We ran DFT (PBEsol) on CsScSSe (R3m) and found that its Debye temperature (elastic) is 277.7 K. When L10 VIr (P4/mmm) is calculated with HSE06 hybrid DFT, the Debye temperature (elastic) is 417.6 K. We ran r2SCAN meta-GGA on InAl4AsSb4 (I-4) (at 1 GPa) and found that its Debye temperature (elastic) is 289.1 K. We ran r2SCAN meta-GGA on CdNZr3 (Cmcm) and found that its Debye temperature (elastic) is 397.0 K. When Ni2Pd2Sn3 (Amm2) (lattice fixed to that of Ni2Cu2Sn3) is calculated with DFT (PBEsol), the Debye temperature (elastic) is 240.7 K. We ran DFT (PBEsol) on C4MoNb2Ta (P-1) (P-1 ordered phase) and found that its Debye temperature (elastic) is 691.2 K. When AsBaK (P-62m) is calculated with N12, the Debye temperature (elastic) is 174.7 K. We ran r2SCAN meta-GGA on ZrPt3Ge2Si2 (Pm) and found that its Debye temperature (elastic) is 271.4 K. When CaSe3Sn2 (P-3m1) is calculated with DFT (PBEsol), the Debye temperature (elastic) is 264.4 K. We ran DFT (PBEsol) on AsSc (P6_3/mmc) (lattice fixed to that of ScSb) and found that its Debye temperature (elastic) is 334.1 K. When MgN5Ti4 (Immm) is calculated with DFT (PBEsol), the Debye temperature (elastic) is 979.4 K. We ran r2SCAN meta-GGA on Ga3MnNi2 (P4/mmm) (remark: not the ground state) and found that its Debye temperature (elastic) is 346.0 K. When CdGeTe (P3m1) is calculated with rVV10, the Debye temperature (elastic) is 167.7 K. We ran r2SCAN meta-GGA on wurtsalt N2ZnZr and found that its Debye temperature (elastic) is 544.4 K. We ran r2SCAN meta-GGA on AgCa2LiP2 (P-6m2) and found that its Debye temperature (elastic) is 410.0 K. When IrMnPtTi (Pmmm) is calculated with r2SCAN meta-GGA (remark: doubtful), the Debye temperature (elastic) is 364.7 K. We ran r2SCAN meta-GGA on RbAuTeSe2 (C2/c) (on the lattice of CsAuTeSe2) and found that its Debye temperature (elastic) is 88.27 K. When Fe4GaHf5 (P4/mmm) is calculated with DFT-LDA, the Debye temperature (elastic) is 279.0 K. We ran DFT (PBEsol) on In5La4S13 (Pbam) and found that its Debye temperature (elastic) is 258.5 K. When As2Mg4PRb (P4/mmm) is calculated with DFT (PBEsol), the Debye temperature (elastic) is 270.2 K. When LuS2 (C2/m) is calculated with r2SCAN meta-GGA, the Debye temperature (elastic) is 296.6 K. We ran DFT (PBEsol) on AsClSr2 (R-3m) and found that its Debye temperature (elastic) is 232.4 K. We ran DFT (PBEsol) on AlCoCr (I4mm) and found that its Debye temperature (elastic) is 624.4 K. We ran r2SCAN meta-GGA on AsInMnSe (R3m) (remark: not the ground state) and found that its Debye temperature (elastic) is 230.5 K. When BiIrO6Pb2 (R-3) is calculated with DFT (PBEsol), the Debye temperature (elastic) is 277.3 K. When Ga2NP (Pmn21) is calculated with DFT (PBEsol), the Debye temperature (elastic) is 479.0 K. We ran r2SCAN meta-GGA on InN2Zr (P4/mmm) and found that its Debye temperature (elastic) is 473.9 K. When AlPSeZn (R3m) is calculated with r2SCAN meta-GGA, the Debye temperature (elastic) is 385.8 K. When Ag2SiTe4Zn (I-4) is calculated with vdW-DF-C09, the Debye temperature (elastic) is 165.8 K. When As4Ga3In3P2 (P3m1) is calculated with r2SCAN meta-GGA, the Debye temperature (elastic) is 308.3 K. We ran r2SCAN meta-GGA on AgGa2Ta (P4/mmm) and found that its Debye temperature (elastic) is 299.7 K. We ran DFT (PBEsol) on LaO2 (C2/m) and found that its Debye temperature (elastic) is 397.6 K.